Computed values

Q: What does PBE give for L10 NiCu (remark: doubtful: it includes the strain energy of another functional's geometry)?
A: The enthalpy of formation is 0.08 eV atom⁻¹.

Q: What does PBE give for Na₆CdCl₈ (space group Fm3̄m)?
A: The enthalpy of formation is -1.72 eV atom⁻¹.

Q: What does SevenNet-l3i5 (machine-learned potential) give for Ta₂ReRu (space group Fm3̄m)?
A: The enthalpy of formation is -0.37 eV atom⁻¹.

Task: estimate the LDA result for MgCdSe₂ (space group P3m1) (remark: doubtful: it includes the strain energy of another functional's geometry).
Answer: enthalpy of formation -0.83 eV atom⁻¹

Q: What does r2SCAN give for Ge₃Sn₃Si₂ (space group Cm) (remark: doubtful: it includes the strain energy of another functional's geometry)?
A: The enthalpy of formation is 0.19 eV atom⁻¹.

Q: What does PW91 give for Nb₄Co₄SnPb₃ (space group P4̄3m) (remark: doubtful: it includes the strain energy of another functional's geometry)?
A: The enthalpy of formation is -0.08 eV atom⁻¹.

Q: What does PET-OMat-S+D3(BJ) (machine-learned potential) give for In₃GaSe₄ (space group P2₁/m)?
A: The enthalpy of formation is -0.49 eV atom⁻¹.

In experiments on Sb2S3 (Pnma), the formation enthalpy is -36 kcal/mol (298 K).
Q: What does r2SCAN+D3(BJ) give for diantimony trisulfide (Sb₂S₃) (space group Pnma) (remark: doubtful: it includes the strain energy of another functional's geometry)?
A: The enthalpy of formation is -0.37 eV atom⁻¹.

Q: What does SevenNet-0+D3(BJ) (machine-learned potential) give for an atomically thin sheet of SnZnSe₂ (space group R3m) (thickness 1 layer)?
A: The enthalpy of formation is -0.35 eV atom⁻¹.

When SiO2 (phase not stated) is measured, the formation enthalpy is -910.9 kJ/mol (298 K).
Q: What does LDA give for orthorhombic tridymite (silicon(IV) oxide) (space group C222₁)?
A: The enthalpy of formation is -3.00 eV atom⁻¹.

Task: estimate the PBEsol result for a sheet of Mo3TeSe5.
Answer: enthalpy of formation -0.63 eV atom⁻¹

Task: estimate the PW91 result for In₂SeS (space group P6₃mc) (remark: doubtful: it includes the strain energy of another functional's geometry).
Answer: enthalpy of formation -0.52 eV atom⁻¹